Pd3Sn(110)/ZnGeAs2(110); r2SCAN+rVV10 (remark: this method failed a lab check: work of separation); work of separation W_sep: 1.99 J m-2
Bi2GeTe4(0001)/YOF(0001); r2SCAN+rVV10; work of separation W_sep: 0.232 J m-2; shortest nearest-neighbour distance across the interface: 3.19 angstrom; interface dipole potential step ΔV: -0.0553 eV
FeSn2(110)/Ti2GaN(0001); r2SCAN+rVV10; work of separation W_sep: 3.47 J m-2; shortest nearest-neighbour distance across the interface: 2.65 angstrom; work function difference (FeSn2 minus Ti2GaN): -0.291 eV
Cmcm TiSi2(010) on Fddd TiGe2(001); r2SCAN+rVV10; work of separation W_sep: 3.21 J m-2; shortest nearest-neighbour distance across the interface: 2.51 angstrom; work function difference (TiSi2 minus TiGe2): -0.410 eV
Nb5Se4(110)/Sb2TeSe2(0001); r2SCAN+rVV10 (remark: this method failed a lab check: work of separation); work of separation W_sep: 0.456 J m-2
ZnTe(110)/Ba3SiO5(112); r2SCAN+rVV10; work of separation W_sep: 0.572 J m-2; shortest nearest-neighbour distance across the interface: 1.89 angstrom; interface dipole potential step ΔV: 1.93 eV
I41/a ZrGeO4(112) on R-3m RbDyO2(0001); r2SCAN+rVV10; work of separation W_sep: 0.364 J m-2; shortest nearest-neighbour distance across the interface: 2.91 angstrom; interface dipole potential step ΔV: 2.40 eV
Mg2GeO4(111)/RbLuO2(0001); r2SCAN+rVV10; work of separation W_sep: 0.770 J m-2; shortest nearest-neighbour distance across the interface: 2.04 angstrom; interface dipole potential step ΔV: 2.00 eV
Nd2O2S(0001)/MoSe2(0001); r2SCAN+rVV10; work of separation W_sep: 0.361 J m-2; shortest nearest-neighbour distance across the interface: 3.10 angstrom; interface dipole potential step ΔV: -0.143 eV
P63/mmc Ti2AlC(0001) on Fd-3m C(100), fit 2; r2SCAN+rVV10 (remark: this method failed a lab check: work of separation); work of separation W_sep: 5.92 J m-2
Nb3Sn(111)/MgBe2N2(0001); r2SCAN+rVV10 (remark: this method failed a lab check: work of separation); work of separation W_sep: 1.64 J m-2
Na3PaF8(001)/monoclinic BiVO4(010); r2SCAN+rVV10; work of separation W_sep: 0.364 J m-2; shortest nearest-neighbour distance across the interface: 2.39 angstrom; interface dipole potential step ΔV: -0.566 eV
Cu(111)/GaP(111)B; r2SCAN+rVV10 (remark: this method failed a lab check: work of separation); work of separation W_sep: 2.18 J m-2
Sn(100)/ScSe(100); r2SCAN+rVV10; work of separation W_sep: 1.13 J m-2; shortest nearest-neighbour distance across the interface: 2.94 angstrom; work function difference (Sn minus ScSe): 0.999 eV
Pmn21 AgCu2PS4(010) on I-42d CuAlS2(101), fit 2; r2SCAN+rVV10; work of separation W_sep: 0.311 J m-2; shortest nearest-neighbour distance across the interface: 2.22 angstrom; interface dipole potential step ΔV: -0.317 eV
ZrSi2(010)/MgO2H2(0001); r2SCAN+rVV10 (remark: this method failed a lab check: work of separation); work of separation W_sep: 0.715 J m-2